Simulation summary

pristine W(110), reaction MoCl5 → MoCl4* + Cl* at a full inhibitor layer of pyridine (bound by pyridine → C5H4N* + ½ H2; 4.7 per nm²), 1.48 nm² slab cell, gas phase at 10 Pa / transition-state theory on optB88-vdW//r²SCAN+rVV10 (remark: not checked against measurements; each molecule is taken to wait as the bound ion; from a constrained structure, not a true saddle; the inhibitors move aside, over an unknown barrier; the top may be a constrained point on the way into the layer; with estimated vibrations) / log10 of the backward rate constant (s⁻¹) at 400 °C: 11.5
pristine Ru(0001), reaction [C5H6O2]H* + RuCp2 → [C5H6O2]Ru(C5H5)* + CpH (RuCp2 = bis(cyclopentadienyl)ruthenium) at a full inhibitor layer of acetylacetone (enol) (bound by Hacac → C5H7O2* + ½ H2; 2.5 per nm²), surface cell area 1.57 nm² / r²SCAN+rVV10 / qB(reacting O, TS) from Bader charge analysis: -1.16 e / qB(reacting H, TS) from Bader charge analysis: 0.42 e / qB(reacting Ru, TS) from Bader charge analysis: 0.78 e / qB(reacting C, TS) from Bader charge analysis: -0.17 e
SiCl4 adsorbed on β-Si3N4(0001) with 6.0 Cl and 6.0 NH per nm², coverage 0.67 per nm², intact / RPA@PBEsol//r²SCAN+rVV10 (remark: not checked against measurements) / E_ads (negative for stable adsorption): -0.26 eV
a-InGaZnO4 (cooling rate 270 K/ps), O atom (bonded to 2 In and 1 Ga; 3.47 Å from the defect) at an O vacancy holding one H (charge -1; as H on metal; the missing O was bonded to 2 In and 2 Zn; nearest metals Zn at 1.9 Å, In at 2.0 Å, In at 2.5 Å, Zn at 2.8 Å and In at 3.5 Å) / LAK on r²SCAN geometries (remark: such values missed their lab check; a learned potential made the glass; metals trap two of the electrons, and in HSE06 such forms are almost never as stable as charge +1; includes a lasting rearrangement of the glass) / C_Q (e²qQ/h) of ¹⁷O: 5.23 MHz